DFT-PBEsol predicts that the neutral C self-interstitial (Cᵢ) in MgB₂C₂ (Pnnm) (60-atom cell) (remark: doubtful) has a net magnetic moment of the simulation cell (spin only) of 0.284 μ_B and a maximum spin magnetic moment on a single atom of 0.031 μ_B. DFT-PBEsol predicts that Ba₄Cu₄Co₂O₄Se₃S (Amm2) has a mean interatomic distance between selenium and its 4 nearest neighbouring atoms of 2.466 Å. DFT-HSE06 gives a neutral Ti-site vacancy (V_Ti) (site 2 of 2) in Ti₆C₅O (C2/m) (36-atom cell, from the pure elements) (remark: doubtful: it includes the strain energy of another functional's geometry) an E_form of 7.04 eV. DFT-HSE06 gives a neutral In-site vacancy (V_In) (site 3 of 3) in In₇AlP₈ (Fmm2) (32-atom cell, from the pure elements) (remark: doubtful: it includes the strain energy of another functional's geometry) an E_form of 5.51 eV. HSE03 predicts that a neutral Pd vacancy (12-fold site) in Pd5SnGe (P4/mmm) (28-atom cell) has a N(E) within ~0.4 eV of E_F of 0.217 states/eV per atom. DFT (LDA) predicts that the (100) surface of orthorhombic CaGeO₃ perovskite (10.6 Å film) has a CBM depth below vacuum of 4.81 eV. DFT-HSE06 gives ScAl₃As₄S₁₆ (I4̄) a CBM effective mass of 0.77 m₀. DFT-r2SCAN predicts that MgPdGa (Pnma) has a N(E) within ~0.4 eV of E_F of 0.294 states/eV per atom. TASK gives Li₆UO₆ (R3̄m) a theoretical smallest valence-to-conduction band gap at the same k-point of 2.698 eV. rev-vdW-DF2 predicts that CoSBr (C2/m) has a mean atomic volume of 19.1 A^3/atom. HSEsol gives P substituting for S in MgAg2GeS4 (I-4) (1 in 16) a theoretical width of the largest electronic gap close to E_F of 1.139 eV, a theoretical energy separation between the highest filled and lowest empty states of 0.954 eV, a net magnetic moment of the simulation cell (spin only) of 1 μ_B and a maximum spin magnetic moment on a single atom of 0.323 μ_B. HSEsol predicts that orthorhombic Sb₂S₃ has a theoretical width of the largest electronic gap close to E_F of 1.737 eV and a theoretical energy separation between the highest filled and lowest empty states of 1.737 eV. When Sb2S3 (Pnma) is measured, the band gap is 1.7 eV (antimonite). optPBE-vdW gives a free-standing 2D crystal of CrMnSe₄ (P2/m) (1 layer) an energy of cleavage of 0.40 J m⁻². DFT-HSE06 gives MgNi (P6₃/mmc) a N(E) within ~0.4 eV of E_F of 0.454 states/eV per atom. DFT (LDA) predicts that the (110) surface of Ru₂IrSi₃ (P4/mmm) (10.4 Å film) has an electron work function of 5.11 eV. DFT (LDA) predicts that a (110) film of Al2SbBi (about 9 Å thick) has an ionisation energy of 4.81 eV. vdW-DF-cx predicts that a Zn substitutional on Cu (Zn_Cu) in AgCu₂Ga₂ (P4/mbm) (1 in 12) has a N(E) within ~0.4 eV of E_F of 0.219 states/eV per atom. WC predicts that a neutral Hg-site vacancy (V_Hg) in Ba₂HgPSb (P1̄) (30-atom cell, from the pure elements) (remark: doubtful: it includes the strain energy of another functional's geometry) has an E_form of 1.58 eV. DFT-HSE06 predicts that the (110) surface of Sr₂ZnPAs (Cmc2₁) (8.2 Å film) has an ionisation energy of 3.34 eV. DFT-PBEsol predicts that the (100) surface of Pb4SnS5 (C2/m) (12.0 Å film) has a CBM depth below vacuum of 3.86 eV. DFT (LDA) gives SnGeN₂ (Ima2) a theoretical band gap E_g of 0.77 eV. DFT-PBEsol gives Si substituting for Ge in kesterite Cu2ZnGeS4 (I-4) (1 in 4) a substitutional energy of -0.82 eV. DFT-r2SCAN gives a neutral F interstitial in UCaO4 (R-3m) (24-atom cell, from the pure elements) (remark: doubtful: the cell isn't fully relaxed) an E_form of 0.31 eV. HSEsol predicts that a free-standing 2D crystal of Zr₃VS₈ (R3̄m) (2 layers) has a net magnetic moment μ of 0.08 μB per atom.